First-principles data

Formula  Space group  System  Functional  Remark  Result  observed
Si8C5Ge3  P-4  neutral carbon vacancy (site 4 of 4), 32-atom cell, from the pure elements  RPBE  doubtful: it includes the strain energy of another functional's geometry  formation energy E_f 2.4 eV  -
TiAl2  I4_1/amd  -  GGA-PBEsol  -  formation energy per atom -0.4 eV per atom  -
CrGaS2Br2  Pmm2  two-dimensional structure, 1 layer  rev-vdW-DF2  -  maximum site-projected spin moment 2.838 Bohr magnetons  -
PbSnSb2  P-6m2  (11-20)-oriented surface, 10.3 Å film  LDA  -  vacuum work function 4.7 eV  -
reidite (zirconium silicate)  I4_1/a  substitutional vanadium impurity at the zirconium site, 1 in 4  PBEsol+U  -  total magnetization of the cell 0.995 Bohr magnetons; maximum site-projected spin moment 1.088 Bohr magnetons  -
chalcopyrite AgGaS2  I-42d  (110) surface, 4.1 Å film  GGA-PBE  -  nearest-neighbor distance averaged over all atoms 2.302 angstrom; separation of the film's two opposite outermost atomic planes 3.144 angstrom; minimum distance between any two atoms 2.248 angstrom  -
4H-zinc sulfide  -  (11-20)-oriented surface, 9.6 Å film  RPBE  -  EA 3.2 eV  ZnS (cubic, F-43m): electron affinity 3.9 eV (298 K)
PtNiSi2  Pmn2_1  (100)-oriented surface, 7.0 Å film  RPBE  doubtful: it includes the strain energy of another functional's geometry  E_surf 1.4 J/m^2  -
Sc2PBr3  P4/mmm  neutral bromine vacancy (4-fold site), 24-atom cell  r²SCAN  doubtful  N(E) within ~0.4 eV of EF 0.423 states/eV per atom  -
MnAu2Al  Fm-3m  (110) surface, 8.9 Å film  GGA-PBEsol  -  N(E) within ~0.2 eV of EF 0.455 states/eV per atom; spin polarization P close to the Fermi level -23.18 %; maximum site-projected spin moment 3.879 Bohr magnetons  -
RbC8  P6/mmm  (10-10) surface, 17.1 Å film  LDA  -  nearest-neighbor distance averaged over all atoms 1.588 angstrom; separation of the film's two opposite outermost atomic planes 17.83 angstrom; minimum distance between any two atoms 1.417 angstrom  -
TiRuTe  F-43m  (110) surface, 4.3 Å film  r²SCAN  -  E_surf 1.3 J/m^2  -
Hf2Zr2TaNbN6  Amm2  -  r2SCAN+SOC  doubtful: it includes the strain energy of another functional's geometry  formation energy per atom -1.6 eV per atom  -
TiGeSi  F222  (110)-oriented surface, 6.3 Å film  GGA-PBE  doubtful: it includes the strain energy of another functional's geometry  E_surf 1.6 J/m^2  -
Cd2AsCl  P3m1  (11-20)-oriented surface, 6.6 Å film  GGA-PBEsol  -  E_surf 0.2 J/m^2  -
MnFe2Ni9  P4/mmm  -  GGA-PBE  -  N(E) within ~0.4 eV of EF 0.804 states/eV per atom; spin polarization P close to the Fermi level -34.51 %; maximum site-projected spin moment 3.208 Bohr magnetons  -